Calculated properties

With HISS, we obtain for the (001) surface of MoRh2 in Pnma (8.2 Å film) a work function Φ of 4.23 eV.
With HSE06, we obtain for the (11-20) surface of Ba2SrAg in R3m (6.8 Å film) a work function Φ of 2.44 eV.
Calculations on the (0001) surface of Mg3Ag2Ga4Al2 in P-3m1 (12.2 Å film) with r2SCAN yield a work function Φ of 4.15 eV.
Calculations on the (100) face of CoCuAl in P21/m (15.4 Å thick film) with r2SCAN+rVV10 (remark: doubtful: the cells may be in different spin or electronic states, so their differences needn't come from the stated change) yield a work function Φ of 4.46 eV.
Calculations on the (010) surface of V3WRu2 in Cmmm (12.7 Å film) with HSEsol yield a work function Φ of 4.99 eV.
Calculations on a sheet of MnPSe4 in C2/m (2 layers) with LDA yield a work function Φ of 5.41 eV.
Calculations on the (10-10) face of Ti2ZnAl3 in P63/mmc (8.9 Å thick film) with PBEsol yield a work function Φ of 4.21 eV.
With HSE06, we obtain for the (110) face of Pt3Au in Pmmm (4.6 Å thick film) a work function Φ of 5.64 eV.
Calculations on the (101) face of TbTi2Ga4 in I4/mmm (4.2 Å thick film) with HSE06 yield a work function Φ of 4.43 eV.
With r2SCAN+rVV10, we obtain for the (001) face of NiCuTe in P4/nmm (5.8 Å thick film) a work function Φ of 4.51 eV.
With r2SCAN, we obtain for a (11-20)-cut slab of Mg4Pt2GaGe (film thickness ~11 Å, plane indexed on the ordered lattice) a work function Φ of 4.26 eV.
With r2SCAN+D3(BJ), we obtain for an isolated sheet of SbNbSe4 in C2/m (1L) a work function Φ of 5.39 eV.